HSE06 predicts that a (001) surface slab of PbSe (about 9 Å thick, with Ba for the outermost Pb) has a theoretical bandgap energy of 1.84 eV.
PBE predicts that a nanosheet of WNbS$_{4}$ has a work function of 5.95 eV.